{"compound": "Nd-doped polar orthorhombic HfO₂ (Pca2₁) with Nd on 6.25% of cation sites and charge-compensating vacancies on 1.56% of O sites", "system": "(001) film, 0% biaxial strain, Hf₃₀Nd₂O₆₃ SQS cell, single domain, axis 1 = long axis, axis 3 ∥ P (fluorite reference)", "method": "r²SCAN", "remark": "not checked against measurements", "elastic constant C44 [GPa]": 90, "elastic constant C55 [GPa]": 79, "elastic constant C66 [GPa]": 117}
{"compound": "polar orthorhombic Hf₀.₅Zr₀.₅O₂ (space group Pca2_1) with 6.25% of the cations replaced by Zn and 6.25% by W", "system": "fully relaxed (zero stress), one Hf₁₄Zr₁₄Zn₂W₂O₆₄ SQS realization, single ferroelectric domain, Voigt axes 1 ∥ long lattice vector and 3 ∥ P counted from fluorite", "method": "r²SCAN", "remark": "not checked against measurements", "elastic constant C44 [GPa]": 82, "elastic constant C55 [GPa]": 74, "elastic constant C66 [GPa]": 105}
{"compound": "Hf₀.₅Zr₀.₅O₂ in the polar orthorhombic Pca2_1 structure with Gd replacing 6.25% and Ge replacing 3.12% of the cations, charge-balanced by vacancies on 1.56% of the O sites", "system": "fully relaxed (zero stress), one Zr₁₅Hf₁₄Gd₂GeO₆₃ SQS realization, single ferroelectric domain, Voigt axes 1 ∥ long lattice vector and 3 ∥ P counted from fluorite", "method": "r²SCAN", "remark": "not checked against measurements", "elastic constant C44 [GPa]": 73, "elastic constant C55 [GPa]": 65, "elastic constant C66 [GPa]": 104}
{"compound": "polar orthorhombic (Pca21) ZrO2 with Tb on 18.8% of the cation sites and compensating vacancies on 4.69% of the O sites", "system": "stress-free, one quasi-random Zr26Tb6O61 cell, single domain, axis 1 the long one and 3 along the polarization as counted from fluorite", "method": "PBEsol", "remark": "not checked against measurements; the polar phase is strongly distorted; a more distorted form of the stress-free polar phase is lower", "elastic constant C44 [GPa]": 61, "elastic constant C55 [GPa]": 53, "elastic constant C66 [GPa]": 70}